Q: What does PBEsol give for Pd2HfBaSb2 in #164?
A: The density of states within about 0.2 eV of the Fermi level is 0.378 states/eV per atom.